Simulation summary

r2SCAN+rVV10 predicts that orthorhombic gadolinium antimonide GdSb₂ [Cmce] has an E_form of -0.89 eV atom⁻¹.